DFT results

| compound | symmetry | case | method | remark | surface energy [J/m²] |
|---|---|---|---|---|---|
| KO3I | P21/m | (010) surface, 12.7 Å film | vdW-DF2 | doubtful: it includes the strain energy of another functional's geometry | 0.3 |